Simulation summary

r²SCAN gives Re on Si's site in α-quartz SiO2 (P3221) (in its lowest form at each charge) (remark: the supercell may bias an open shell's anisotropy; not checked against measurements) a change in formation energy per unit tensile biaxial strain in the (001) plane for charge state +1 with the Fermi level at the valence band maximum of -7 meV/%, a strain derivative of the defect formation energy for uniaxial stress along [100] (tensile strain positive), charge state +1, EF at the VBM, minimum over defect orientations of -11 meV/% and a strain coefficient of the formation energy (tension positive) for uniaxial loading along [100] with free lateral relaxation, most positive over orientations, charge +1, Fermi level at EV of 13 meV/%. DD-r2SCAN gives a complex of substitutional phosphorus on the silicon site and a vacancy on the silicon sublattice in zircon-type hafnium orthosilicate (ground-state configuration in each charge state) (remark: the supercell may bias an open shell's anisotropy; not checked against measurements) a strain derivative of the formation energy in charge state 0 under tensile biaxial strain in the (001) plane of -109 meV/%, a rate of change of the formation energy with uniaxial-stress tensile strain along [100], q = 0, lowest value over orientations of -61 meV/% and a strain derivative of the defect formation energy for uniaxial stress along [100] (tensile strain positive), charge state 0, maximum over defect orientations of -42 meV/%. HSE predicts that Mg on Al's site in alpha-Al2O3 (R-3c) (in its lowest form at each charge) (remark: the supercell may bias an open shell's anisotropy; not checked against measurements) has a change in formation energy per unit tensile biaxial strain in the (001) plane for charge state +1 with the Fermi level at the valence band maximum of -114 meV/%, a strain derivative of the defect formation energy for uniaxial stress along [100] (tensile strain positive), charge state +1, EF at the VBM, minimum over defect orientations of -50 meV/% and a strain coefficient of the formation energy (tension positive) for uniaxial loading along [100] with free lateral relaxation, most positive over orientations, charge +1, Fermi level at EV of -21 meV/%. HSE gives a vacancy on the oxygen sublattice in m-zirconium dioxide (ground-state configuration in each charge state) (remark: the supercell may bias an open shell's anisotropy; not checked against measurements) a change in formation energy per unit tensile biaxial strain in the (001) plane for charge state +1 with the Fermi level at the valence band maximum of 49 meV/% and a strain sensitivity of the charged-state formation energy at the VBM, q = +1, uniaxial tensile stress along [100], signed per unit tensile strain of 32 meV/%.